DFT results

r2SCAN meta-GGA gives CsBa11Th4Au24Zn8 (P6/mmm) a density of 9.98 g/cm³, an energy above competing phases of 21 meV/atom, a cohesive energy of 3.61 eV/atom and a states at Fermi level of 0.61 per eV per atom.
DFT (PBEsol) gives Be2Pt3Y (P6/mmm) a density of 13.08 g/cm³, an energy above competing phases of -50 meV/atom and a states at Fermi level of 0.24 per eV per atom.
r2SCAN+rVV10 gives PaThC2 (R-3m) a density of 11.44 g/cm³, an energy above competing phases of -8 meV/atom, a cohesive energy of 7.67 eV/atom and a states at Fermi level of 0.63 per eV per atom.
r2SCAN meta-GGA predicts that Pa7TlO19 (P-6c2) has a density of 8.45 g/cm³, an energy above competing phases of 66 meV/atom and a cohesive energy of 7.23 eV/atom.